{"compound": "tetragonal MnBe₁₂", "space_group": "I4/mmm", "system": "in the Be₁₂Ti lattice", "method": "DFT (PBEsol)", "near-Fermi-level density of states (DOS, window half-width ≈ 0.4 eV) [states/eV per atom]": 0.201, "DOS spin polarization near E_F [%]": -21.93, "maximum local spin moment [μB]": 2.064}
{"compound": "orthorhombic Ni₂Pd₃PtSi₃", "space_group": "Amm2", "system": "+3% [100] uniaxial strain", "method": "MS2", "calculated bandgap [eV]": 0.00}
{"compound": "orthorhombic Cr₄FeMgO₈", "space_group": "Imm2", "method": "SevenNet-0 (machine-learned potential)", "remark": "doubtful", "Voigt–Reuss–Hill shear modulus [GPa]": 34.75, "Young's modulus (Voigt–Reuss–Hill average) [GPa]": 96.94, "Poisson's ratio from the Hill-averaged bulk and shear moduli": 0.395, "polycrystalline P-wave velocity [km/s]": 6.695, "aggregate shear-wave velocity V_S [km/s]": 2.790, "Debye temperature (elastic) [K]": 421.8}
{"compound": "monoclinic Sc₂YN₃", "space_group": "C2/m", "system": "C2/m-type order, 44% pairs of dissimilar atoms", "method": "DFT (PBE)", "E_rel (reference: C2/m ordering, 50% unlike pairs) [meV/atom]": -7.086}